Formula & Symmetry & Case & Theory & Electron affinity [eV] \\
\hline
SnSiO$_{4}$ (010) & #65 & 13.0 Å film & PBE & 5.85 \\